First-principles data

1. Hf$_5$Si$_3$ [P$\bar{3}$1m]: HSEsol density of states within about 0.4 eV of the Fermi level 0.353 states/eV per atom
2. Sn2Si3 [Cm], As substituting for Sn (site 1 of 4), 1 in 12: vdW-DF3-opt2 density of states within about 0.4 eV of the Fermi level 0.200 states/eV per atom
3. Co$_2$AlSi$_2$ [P$\bar{3}$m1], Tl$_\text{Al}$ center, 1 out of 6: LDA density of states within about 0.4 eV of the Fermi level 0.342 states/eV per atom
4. HfTiSSe$_3$ [P3m1], I$_\text{Se}$ center (site 6 of 6), 1 out of 18: HSE06+D3(BJ) density of states within about 0.4 eV of the Fermi level 0.236 states/eV per atom